YZnGa in Imm2, no. 44 / hybrid DFT (HSE06) / calculated band gap: 0.00 eV
Nb8Al in I4/mmm, no. 139, with the lattice vectors of Nb8In / PET-OMAD-S (machine-learned potential) / bulk modulus: 130 GPa